First-principles data

Al₄PAsSb₂ (space group Cm, No. 8); PET-OMAD-S (machine-learned potential); frequency of the lowest Γ-point optical mode (negative values denote imaginary frequencies): 52.33 cm-1